PBEsol on HSE06 bands with spin–orbit coupling predicts that tetragonal SrBe2PAs in I4mm has a 300 K electron mobility averaged over x, y and z of 54.71 cm²/Vs, an electron mobility in the ab plane at 300 K of 69.67 cm²/Vs, a mobility of electrons parallel to the c axis at T = 300 K of 24.80 cm²/Vs, a μ_p at 300 K (isotropic average) of 85.36 cm²/Vs, a hole drift mobility μ_p (⊥ c, T = 300 K) of 114.8 cm²/Vs and a c-axis μ_p at 300 K of 26.52 cm²/Vs. PBEsol on HSE06 bands with spin–orbit coupling gives KNa2Sb in Fm-3m a 300 K electron mobility averaged over x, y and z of 504.8 cm²/Vs and a μ_p at 300 K (isotropic average) of 38.79 cm²/Vs. PBEsol on HSE06 bands with spin–orbit coupling gives orthorhombic GaAlNP in Pmc21 a 300 K electron mobility averaged over x, y and z of 731.9 cm²/Vs and a μ_p at 300 K (isotropic average) of 94.05 cm²/Vs. PBEsol on HSE06 bands with spin–orbit coupling gives InAlPSb in Pmm2 (at 1.5 GPa) a 300 K electron mobility averaged over x, y and z of 1183 cm²/Vs and a μ_p at 300 K (isotropic average) of 513.7 cm²/Vs.